DFT results

In dangling bond (backed by two P and one O) with added OH near the interface of Al2O3 on In-terminated InP(001), in InP, 0.3 Å from the lower cation-terminated InP(001)/Al2O3 interface (no. 2) by DFT-r2SCAN (remark: one site in one model; the defect moves or rebonds away from this site; the site was built around H, so may be tight; a lower structure may be missing; the passivant also bonds to other atoms; not checked against measurements) => binding energy (positive if bound) relative to a free OH radical, Fermi level at the VBM of InP 3.11 eV, passivation energy relative to a free OH radical (positive for binding), mid-gap Fermi level in InP 3.61 eV, Eb(OH) relative to the isolated OH radical, Eb > 0 if bound, EF = EC of InP 4.11 eV